Calculated properties

Formula; Space group; Case; Theory; Remark; Result
CsInSeTe; Fmmm; -; RPBE; -; harmonic average of the effective mass of holes over crystal directions 0.618 m_e
NaCaI3; Pnma; -; DFT (PBEsol); -; formation energy per atom -1.62 eV/atom
Nb2Ni3Ge; P63/mmc; -; DFT (PBE); -; "a-axis lattice constant 4.905 Å; lattice parameter c 7.815 Å"
hafnium disulfide; Fd-3m; +2% biaxial strain in the (111) plane, other dimensions held; DFT (PBE); -; "harmonic average of the effective mass of holes over crystal directions 0.525 m_e; strain energy 5.868 meV atom⁻¹; average in-plane stress (σ_xx + σ_yy)/2 (tensile > 0) 2.056 GPa"
SrAl2TiO6; P4/mmm; -; HSE06 hybrid DFT; -; calculated bandgap energy 1.30 eV
ordered Sc0.25Al0.75N; Pm-3m; -; DFT (PBE); -; mean atomic volume 9.4 Å³/atom
CoAl3; P4/mmm; +2.4% biaxial strain in the (001) plane, other dimensions held; r²SCAN+rVV10; -; "density of states within about 0.2 eV of the Fermi energy 0.447 states/eV per atom; Fermi velocity averaged over the Fermi surface 5.774 10⁵ m/s; strain energy 15.11 meV atom⁻¹; average in-plane stress (σ_xx + σ_yy)/2 (tensile > 0) 6.893 GPa"
ordered In0.5Ga0.5Te; P-6m2; -; r²SCAN+D3(BJ); doubtful: it includes the strain energy of another functional's geometry; formation energy per atom -0.42 eV/atom
Ga5InN6; P3m1; -; PET-MAD-S 1.6 (machine-learned potential); -; mean atomic volume 12.0 Å³/atom
Zr6BSnSi; P-6; -; PET-OMat-S (machine-learned potential); -; stiffness matrix element C44 72.32 GPa
ThIrZn; P-62m; -; DFT (PBEsol); -; formation energy per atom -0.70 eV/atom
AgAl5Te8; F-43m; -; PET-MAD-S 1.6 (machine-learned potential); -; mean atomic volume 28.3 Å³/atom